Calculated properties

| Formula | Symmetry | Case | Theory | Remark | Result |
|---|---|---|---|---|---|
| rubidium periodate | I4₁/a | Ca_Rb | r2SCAN with HSE06 band edges | further charges may be stable | number of unpaired spins in charge state +1 0.00; number of unpaired spins in charge state 0 1 |
| magnesium orthogermanate | Fd3̄m | Al_Ge | r2SCAN with HSE06 band edges | further charges may be stable | number of unpaired spins in charge state 0 1; number of unpaired spins in charge state -1 0.00 |
| ordered MgSiAs₁.₅P₀.₅ | C2 | Si_Mg | r2SCAN with HSE06 band edges | - | number of unpaired spins in charge state +2 0.00; number of unpaired spins in charge state +1 1; number of unpaired spins in charge state 0 0.00 |
| double perovskite Ba₂DySbO₆ | - | Vac_O | r2SCAN with HSE06 band edges | further charges may be stable | number of unpaired spins in charge state +2 0.00; number of unpaired spins in charge state +1 1; number of unpaired spins in charge state 0 0.00 |
| NaRhZrO₄ | Imma | Al_Zr | r2SCAN with HSE06 band edges | further charges may be stable | number of unpaired spins in charge state 0 1; number of unpaired spins in charge state -1 0.00 |
| molybdenum sulfide selenide | P3̄m1 | Re_Mo | r2SCAN+rVV10 with HSE06 band edges | - | number of unpaired spins in charge state +1 0.00; number of unpaired spins in charge state 0 1 |
| yttrium aluminium monoclinic (Y₄Al₂O₉) | - | F_O, 4e site (0.08, 0.51, 0.39) | r2SCAN with HSE06 band edges | - | number of unpaired spins in charge state +1 0.00; number of unpaired spins in charge state 0 1; number of unpaired spins in charge state -1 0.00 |
| germanium(II) oxide | Pca2₁ | Ga_Ge | r2SCAN+rVV10 with HSE06 band edges | further charges may be stable | number of unpaired spins in charge state 0 1; number of unpaired spins in charge state -1 0.00 |
| AgAlSiSe4 | I-4 | Ti on Al's site | r2SCAN+rVV10 with HSE06 band edges | - | number of unpaired spins in charge state +1 0.00; number of unpaired spins in charge state 0 1; number of unpaired spins in charge state -1 2 |
| AgCuIn₂S₄ | I4̄2m | N_S | r2SCAN with HSE06 band edges | further charges may be stable | number of unpaired spins in charge state 0 1; number of unpaired spins in charge state -1 0.00 |
| Mg₂VN₃ | Cmc2₁ | vanadium-on-Mg antisite | r2SCAN with HSE06 band edges | further charges may be stable | number of unpaired spins in charge state +3 0.00; number of unpaired spins in charge state +2 1; number of unpaired spins in charge state +1 2 |
| Ba₄TiSb₄ | P4₂/nmc | Vac_Sb | r2SCAN+rVV10 with HSE06 band edges | - | number of unpaired spins in charge state +2 1; number of unpaired spins in charge state 0 1 |
| orthorhombic calcium metagermanate perovskite | - | Al_Ge | r2SCAN with HSE06 band edges | - | number of unpaired spins in charge state +1 0.00; number of unpaired spins in charge state 0 1; number of unpaired spins in charge state -1 0.00 |
| stillwellite-type barium borophosphate | - | Vac_B | r2SCAN with HSE06 band edges | - | number of unpaired spins in charge state +1 2; number of unpaired spins in charge state 0 1; number of unpaired spins in charge state -2 1; number of unpaired spins in charge state -3 0.00 |
| Na₃SiSe₄ | P2₁/c | Sb_Se, 4e site (0.48, 0.15, 0.22) | r2SCAN+rVV10 with HSE06 band edges | - | number of unpaired spins in charge state +1 0.00; number of unpaired spins in charge state 0 1; number of unpaired spins in charge state -1 0.00 |
| Cu₂MgSnTe₄ | I4̄2m | Sb_Sn | r2SCAN+rVV10 with HSE06 band edges | - | number of unpaired spins in charge state +1 0.00; number of unpaired spins in charge state 0 1; number of unpaired spins in charge state -1 0.00 |
| kieserite (MgSO₄·H₂O) | - | Oᵢ | r2SCAN with HSE06 band edges | - | number of unpaired spins in charge state +2 2; number of unpaired spins in charge state +1 1; number of unpaired spins in charge state 0 0.00; number of unpaired spins in charge state -1 1; number of unpaired spins in charge state -2 0.00 |
| fergusonite lutetium tantalate | C2/c | Lu_Ta | r2SCAN with HSE06 band edges | further charges may be stable | number of unpaired spins in charge state 0 0.00; number of unpaired spins in charge state -1 1; number of unpaired spins in charge state -2 0.00 |
| chalcopyrite CuBS₂ | - | Vac_S | r2SCAN with HSE06 band edges | further charges may be stable | number of unpaired spins in charge state +2 0.00; number of unpaired spins in charge state 0 0.00; number of unpaired spins in charge state -1 1; number of unpaired spins in charge state -2 0.00 |
| BaAs₂O₆ | C2/c | K_Ba | r2SCAN with HSE06 band edges | further charges may be stable | number of unpaired spins in charge state 0 1; number of unpaired spins in charge state -1 0.00 |
| Ge3SeS2 | P21/m | V on Ge's site, site 2e at 0.26 0.25 0.49 | r2SCAN+rVV10 with HSE06 band edges | further charges may be stable | number of unpaired spins in charge state 0 3; number of unpaired spins in charge state -2 3 |
| β-silicon nitride | - | Au_Si | r2SCAN with HSE06 band edges | - | number of unpaired spins in charge state 0 1; number of unpaired spins in charge state -2 1; number of unpaired spins in charge state -3 0.00 |
| ordered Sn₀.₂₅Ge₀.₇₅O₂ | Immm | Vac_O, Wyckoff 4j, x = 0.5, y = 0, z = 0.31 | r2SCAN with HSE06 band edges | - | number of unpaired spins in charge state +2 0.00; number of unpaired spins in charge state +1 1; number of unpaired spins in charge state 0 0.00 |
| ordered Cd₀.₂₅Zn₀.₇₅S | P4̄3m | Sᵢ | r2SCAN with HSE06 band edges | - | number of unpaired spins in charge state +2 0.00; number of unpaired spins in charge state +1 1; number of unpaired spins in charge state 0 0.00 |